DFT results

formula & space group & case & theory & remark & result \\
\hline
ordered CdSnS$_{1.5}$Te$_{0.5}$ & #8 & with the lattice vectors of Pb$_{2}$Sn$_{2}$S$_{3}$Te & PBEsol & - & electron effective mass 0.25 m_e \\
C14H16Cl2N2O6 & P-1 & - & r2SCAN+D3(BJ) & - & longest distance from C to its first shell of neighbours 1.515 Å \\
CrPt4 & P-1 & - & PBEsol & - & density of states within about 0.4 eV of the Fermi level 1.208 states/eV per atom; largest spin moment on one atom 2.223 μB \\
CoIn$_{2}$ & #225 & - & r2SCAN & doubtful: a missing or small moment may come from starting with too little spin, or none & formation energy 0.14 eV/atom \\
Cs$_{2}$NaScCl$_{6}$ double perovskite & - & ε$_{biax}$ = +1% in the (001) plane & rSCAN & doubtful & hole mass (harmonic mean over directions) 1.771 m_e \\
BeCd$_{3}$S$_{2}$Te$_{2}$ & #160 & - & HSE06 & - & formation energy -0.62 eV/atom \\
VN$_{4}$ & #2 & - & MS1 & not the ground state & density of states within about 0.2 eV of the Fermi level 0.219 states/eV per atom; spin polarisation near the Fermi level 5.37 %; largest spin moment on one atom 2.153 μB \\
Ni$_{3}$Fe$_{2}$Co & #38 & - & PBEsol & - & density of states within about 0.2 eV of the Fermi level 0.926 states/eV per atom; spin polarisation near the Fermi level -57.64 %; largest spin moment on one atom 2.478 μB \\
Sc$_{4}$PdAu$_{2}$Ga & #166 & - & r2SCAN & - & density of states within about 0.2 eV of the Fermi level 0.621 states/eV per atom; shear modulus (Hill average) 40.02 GPa; Young's modulus (Hill average) 107.0 GPa; elastic constant C11 168.7 GPa; elastic constant C12 86.54 GPa; elastic constant C13 71.65 GPa \\
LaSeO & Cmce & on the lattice of LaSO & TASK & - & median energy of the optical transitions 6.997 eV \\
TiNi$_{3}$ & #166 & - & revTPSS & doubtful: it includes the strain energy of another functional's geometry & energy relative to the I4/mmm structure -60.85 meV/atom \\
LaInS$_{2}$ & #166 & ε$_{biax}$ = -1.5% in the (0001) plane & HSE06 & - & theoretical band gap 2.14 eV \\
CSe2 & P42/mnm & - & PBEsol & - & theoretical smallest direct gap 2.364 eV \\
Na$_{2}$ZnSiTe$_{4}$ & #82 & - & HSE06 & doubtful: it relaxed to a cell whose proportions differ from the given one's by over 8% & volume 33.3 Å³/atom \\
SrHfGe$_{2}$O$_{6}$ & #216 & with the lattice vectors of SrHfPb$_{2}$O$_{6}$ & r2SCAN+rVV10 & doubtful & electron effective mass 0.43 m_e \\
Ru4Ir5 & I4/mmm & - & HSE06 & without LO-TO splitting & highest zone-center phonon 249 cm-1 \\